| formula | case | functional | remark | reaction energy (each species adsorbed separately) [eV] |
|---|---|---|---|---|
| surface reaction CH₂OH_ads → CH₂_ads + OH_ads on NiAl(100), Al termination | - | r2SCAN+rVV10//rev-vdW-DF2 | not checked against measurements | -1.89 |
| HCOOH* → HCOO* + H* on acac-precovered Ru(0001) (2.5 acac/nm²) | 1.59 nm² cell, acac: acetylacetonate | RPBE//rev-vdW-DF2 | not checked against measurements | -1.42 |